Formula, Symmetry, System, Functional, Remark, Result
0.5 ML O(3-fold hollow)/Mo(110)-(2×1), -, "C atom (bonded to 3 H and S) of intact adsorbed MeSO3H, coverage 0.89 per nm²", r2SCAN ΔSCF on r2SCAN+rVV10 geometries, "not checked against measurements; at best metastable, as a reacted form is lower", "core-level C 1s binding-energy shift (relative to C bonded to 3 H and S in gaseous MeSO3H, after adding the adsorbate-free surface's work function) -1.25 eV; initial-state part of the C 1s shift (relative to C bonded to 3 H and S in gaseous MeSO3H, after adding the adsorbate-free surface's work function) 0.42 eV; final-state (screening) part of the C 1s shift (relative to C bonded to 3 H and S in gaseous MeSO3H, after adding the adsorbate-free surface's work function) -1.67 eV"
GaCl₃/(2×2)-O/Ru(0001) with a quarter monolayer of hcp-site O, -, "coverage 0.99 per nm², intact", r2SCAN+rVV10, "not checked against measurements; counts from the monomer, though the vapour can be largely dimers; at best metastable, as a reacted form is lower in r2SCAN+rVV10", "adsorption energy, defined as E(adsorbate/surface) − E(surface) − E(free adsorbate) -2.11 eV"
diamond cubic Si, "Fd3̄m, #227", "interstitial C atom, charge +1, C2v symmetry, local vibrational mode: the 2nd highest of 2", RPBE at r2SCAN's lattice, -, harmonic frequency calculated in the 64-atom host supercell 865 1/cm
a free-standing (001) film of 2 cation layers cut from polar orthorhombic (Pca21) HfO2, -, "polar axis c, in-plane lattice relaxed, with areas as cut, bare, faces named by its polarization as cut", r2SCAN+rVV10, "not checked against measurements; the film left that phase as it relaxed, and what it became depends on the search", "surface excess energy per unit area relative to the parent crystal, averaged over both sides 1.082 J m⁻²; excess energy over the monoclinic bulk crystal (space group P21/c) 929.1 meV per cation; ΔE_vac (P+ surface minus P− surface) 0.00 eV"